Calculated properties

amorphous InGaZnO4, O atom (bonded to 3 In; 3.69 Å from the defect) at an O vacancy holding one H (charge -1; as H on metal; the missing O was bonded to 1 In, 2 Ga and 1 Zn; nearest metals Ga at 2.0 Å, Zn at 2.0 Å, Ga at 2.2 Å, In at 2.4 Å and Zn at 3.3 Å) by DFT-r2SCAN (remark: not checked against measurements; a learned potential made the glass; it may ionize in a larger cell; metals trap two of the electrons, and in HSE06 such forms are almost never as stable as charge +1; without the cell's charged background, about 0.2 eV higher per unit of positive charge; with the core hole its sign may differ) → O 1s BE shift (initial state only) vs. mean O BE of the defect-free film -0.50 eV, initial-state contribution to the O 1s binding energy shift, referenced to the same atom with no defect present 0.03 eV